DFT results

Within DFT-r2SCAN, a (100)-oriented CrBiO3 surface in Pnma (on: anion) is found to have a ΔE_H* (anion site) of -0.29 eV.
a (10-1)-oriented UFeSr2O6 surface in P21/c was studied in r2SCAN+U, where its ΔE_H* (anion site) equals -0.78 eV.
Within r2SCAN+U, the (-111) surface of Zn7Mo6O24 in P-1 is found to have a ΔE_H* (anion site) of -0.16 eV.
Within DFT-r2SCAN, a (10-14)-oriented dolomite-type BaTiB2O6 surface is found to have a ΔE_H* (anion site) of 0.47 eV.
Within DFT-r2SCAN, a (110)-oriented MoSc2O6 surface in P42/mnm is found to have a ΔE_H* (anion site) of -0.49 eV.
The (11-2) surface of Ca3V2O8 in C2/m was studied in r2SCAN+U, where its ΔE_H* (anion site) equals -0.07 eV.
Within DFT-r2SCAN, a (10-12)-oriented MgAs2O6 surface in P-31m (on: anion) is found to have a ΔE_H* (anion site) of -0.33 eV.
Within r2SCAN+U with 1.7 eV on Mo, a (010)-oriented Mo2LiO4 surface in Imma (on: anion, u: Mo 1.7) is found to have a ΔE_H* (anion site) of -0.20 eV.
The (211) surface of CaCo2O4 in I41/a was studied in r2SCAN+U, where its ΔE_H* (anion site) equals -2.15 eV.
Within r2SCAN+U, a (130)-oriented VCu3O6 surface in Cmc21 is found to have a ΔE_H* (anion site) of -1.41 eV.
The (110) surface of SrSmCoO4 in I4mm was studied in r2SCAN+U, where its ΔE_H* (anion site) equals -1.86 eV.
a (110)-oriented Sn2TiO4 surface in P42/mbc was studied in DFT-r2SCAN, where its ΔE_H* (anion site) equals 0.26 eV.
Within r2SCAN+U with 0 eV on Ni, the (111) surface of Ba2NiWO6 in Fm-3m (on: anion, u: Ni 0) is found to have a ΔE_H* (anion site) of -0.43 eV.
Within r2SCAN+U, a (010)-oriented VMgO3 surface in Cmcm (on: anion) is found to have a ΔE_H* (anion site) of 0.31 eV.
Within DFT-r2SCAN, the (010) surface of Ga4As2O9 in Pbam is found to have a ΔE_H* (anion site) of 0.96 eV.
a (101)-oriented distorted infinite-layer FeCaO2 surface was studied in r2SCAN+U, where its ΔE_H* (anion site) equals 0.35 eV.
The (101) surface of CuV2O6 in P-1 (on: anion) was studied in r2SCAN+U, where its ΔE_H* (anion site) equals -0.71 eV.
Within r2SCAN+U, a (111)-oriented double perovskite MnNiLu2O6 surface is found to have a ΔE_H* (anion site) of -1.96 eV.
The (011) surface of Mn2O(BO3) in P21/c (on: anion) was studied in r2SCAN+U, where its ΔE_H* (anion site) equals -2.10 eV.
The (100) surface of TmCrO3 in Pnma (on: anion) was studied in r2SCAN+U, where its ΔE_H* (anion site) equals -0.38 eV.
Within r2SCAN+U, the (010) surface of NaFeTi3O8 in Cm is found to have a ΔE_H* (anion site) of -0.92 eV.
a (110)-oriented FeLiGe2O6 surface in C2/c was studied in r2SCAN+U, where its ΔE_H* (anion site) equals -0.68 eV.
a (001)-oriented NbCrCaSrO6 surface in Pc was studied in r2SCAN+U, where its ΔE_H* (anion site) equals -0.05 eV.
Within r2SCAN+U, a (102)-oriented Ti2Fe4O9 surface in P1 (on: anion) is found to have a ΔE_H* (anion site) of -1.11 eV.